With LDA, we obtain for Mg3GeC2N6 (C2/m) an electron effective mass m* of 0.77 mₑ.